Calculated properties

formula & system & functional & remark & share of the conduction band edge on W [%] & spin splitting of the conduction band edge (minority minus majority) [eV] \\
\hline
In2O3 (space group Ia-3) with 6.25% of the In atoms replaced by W (1.9×10²¹ cm⁻³) & dopants: neutral and periodic, site neighbors: 6 O, lattice: undoped r2SCAN, site symmetry: 2, SOC: off & LAK on r2SCAN geometries & not checked against measurements; another form is close in energy, and other methods may prefer it & 1.9 & 0.049 \\
β-phase Ga2O3 (C2/m) doped on Ga sites to W/(W + Ga) = 1.67 at.% (6.3×10²⁰ W atoms/cm³) & uncharged dopants in a regular array, each next to 6 oxygen atoms, r2SCAN lattice as before doping, mirror-only site symmetry, SOC ignored & TASK on r2SCAN geometries & not checked against measurements & 2.9 & 0.008 \\
InGaZnO4 (space group R3m) doped with 3.1×10²¹ cm⁻³ W on 25% of the In sites & crystalline, Ga and Zn in distinct layers, ordered neutral dopants, lattice constants fixed at pristine r2SCAN values, SOC neglected & DFT (r2SCAN) & not checked against measurements; dopant states pin the Fermi level, so the carrier count is an estimate & 9.7 & 0.189 \\
InGaZnO4 (space group R3m) doped with 3.1×10²¹ cm⁻³ W on 25% of the Ga sites & gallium and zinc occupying different crystal layers, neutral dopant superlattice, r2SCAN cell parameters of the undoped host, site symmetry m (C_s), SOC excluded & HSE06 on r2SCAN geometries & not checked against measurements; another form is close in energy, and other methods may prefer it; dopant states pin the Fermi level, so the carrier count is an estimate & 16 & 0.718 \\
InGaZnO4 (space group R3m) doped with 1.4×10²¹ cm⁻³ W on 11.1% of the Ga sites & gallium and zinc occupying different crystal layers, neutral dopant superlattice, r2SCAN cell parameters of the undoped host, site symmetry m (C_s), SOC excluded & TASK on r2SCAN geometries & not checked against measurements; another form is close in energy, and other methods may prefer it & 1.2 & 0.056 \\
W-doped SnO2 (P42/mnm, 6.25% of Sn sites substituted, 1.7×10²¹ cm⁻³) & regularly spaced neutral dopants, constrained to the pristine r2SCAN cell, no SO coupling & LAK on r2SCAN geometries & not checked against measurements; dopant states pin the Fermi level, so the carrier count is an estimate & 2.9 & 0.004 \\
cubic In2O3 (space group Ia-3) in which W replaces 3.12% of the In atoms (9.5×10²⁰ cm⁻³) & dopants: neutral and periodic, site neighbors: 6 O, lattice: undoped r2SCAN, site symmetry: 2, SOC: off & DFT (r2SCAN) & not checked against measurements; another form is close in energy, and other methods may prefer it & 0.9 & 0.023 \\